Computed values

crystal & system & functional & remark & initial-state Ga 1s core-level binding energy shift relative to the Ga average in the defect-free film [eV] & initial-state Ga 1s core-level shift (CLS) from the same atom's binding energy in the pristine structure [eV] \\
\hline
amorphous InGaZnO4 of low density (5.24 g/cm³) & Ga atom (bonded to 4 O; 3.94 Å from the defect) (the lower in shift of 2 such) at interstitial H (charge +1; as a hydroxyl; nearest metals Zn at 2.7 Å, Zn at 2.7 Å, Zn at 2.7 Å, Zn at 3.5 Å and In at 3.8 Å) & r2SCAN & not checked against measurements; a learned potential made the glass; without the cell's charged background, about 0.2 eV higher per unit of positive charge; with the core hole its sign may differ & -0.17 & -0.07 \\
indium gallium oxide (amorphous, 1 In per 5 Ga) & Ga atom (bonded to 6 O; 3.35 Å from the defect) at interstitial H (charge +1; as a hydroxyl; nearest metals In at 2.4 Å, Ga at 2.5 Å, In at 2.6 Å, Ga at 3.0 Å and Ga at 3.4 Å) & r2SCAN & not checked against measurements; a learned potential made the glass; without the cell's charged background, about 0.2 eV higher per unit of positive charge; with the core hole its sign may differ & -0.51 & 0.04 \\
amorphous oxide with a metal composition of In:Ga:Zn = 5:1:6 & Ga atom (bonded to 4 O; 3.94 Å from the defect) at an O vacancy (charge +2; the missing O was bonded to 2 In and 1 Ga; nearest metals In at 2.2 Å, Ga at 2.5 Å, Zn at 3.2 Å, Zn at 3.3 Å and In at 3.3 Å) & r2SCAN & not checked against measurements; a learned potential made the glass; includes a lasting rearrangement of the glass; without the cell's charged background, about 0.2 eV higher per unit of positive charge; with the core hole its sign may differ & -0.04 & -0.25 \\
amorphous oxide with a metal composition of In:Ga:Zn = 1:1:2 & Ga atom (with a share of the trapped electrons; neighbours O at 1.87, 1.87, 2.16 and 2.34 Å; nearest metal Ga at 2.68 Å; 1.59 Å from the defect) at an O vacancy (charge 0; the missing O was bonded to 2 Ga and 1 Zn; nearest metals Ga at 1.6 Å, Ga at 1.6 Å, Zn at 2.4 Å, Zn at 3.2 Å and Zn at 3.6 Å) & r2SCAN & not checked against measurements; a learned potential made the glass; with the core hole its sign may differ & 0.28 & 0.40 \\
amorphous In-Ga-Zn oxide (In:Ga:Zn = 1:3:2) & Ga atom (bonded to 4 O; 3.44 Å from the defect) at interstitial H (charge -1; as a hydroxyl; nearest metals Ga at 2.5 Å, Zn at 2.5 Å, Ga at 2.6 Å, In at 3.0 Å and Zn at 3.4 Å) & r2SCAN & not checked against measurements; a learned potential made the glass; metals trap two of the electrons, and in HSE06 such forms are almost never as stable as charge +1; without the cell's charged background, about 0.2 eV higher per unit of positive charge; with the core hole its sign may differ & 0.06 & -0.03 \\
amorphous-phase Ga2O3 & Ga atom (bonded to 4 O; 3.43 Å from the defect) at interstitial H (charge -1; as a hydroxyl; nearest metals Ga at 2.4 Å, Ga at 2.7 Å, Ga at 2.8 Å, Ga at 2.9 Å and Ga at 3.1 Å) & r2SCAN & not checked against measurements; a learned potential made the glass; metals trap two of the electrons, and in HSE06 such forms are almost never as stable as charge +1; without the cell's charged background, about 0.2 eV higher per unit of positive charge; with the core hole its sign may differ & -0.13 & -0.03 \\
amorphous oxide with a metal composition of In:Ga:Zn = 3:2:1 & Ga atom (bonded to 6 O; 3.62 Å from the defect) at interstitial H (charge -1; as H on metal; nearest metals In at 1.9 Å, In at 2.0 Å, Ga at 2.8 Å, Ga at 3.0 Å and In at 3.5 Å) & r2SCAN & not checked against measurements; a learned potential made the glass; the structure isn't a minimum in HSE06; usually not the lowest form at this charge; without the cell's charged background, about 0.2 eV higher per unit of positive charge; with the core hole its sign may differ & -0.11 & 0.16 \\
indium gallium oxide (amorphous, 1 In per 1 Ga) & Ga atom (bonded to 4 O; to 5 O without the defect; 2.48 Å from the defect) at interstitial H (charge -1; as a hydroxyl; nearest metals Ga at 2.4 Å, Ga at 2.5 Å, In at 2.7 Å, In at 2.7 Å and Ga at 2.7 Å) & r2SCAN & not checked against measurements; a learned potential made the glass; metals trap two of the electrons, and in HSE06 such forms are almost never as stable as charge +1; includes a lasting rearrangement of the glass; without the cell's charged background, about 0.2 eV higher per unit of positive charge; with the core hole its sign may differ & 0.16 & 0.00 \\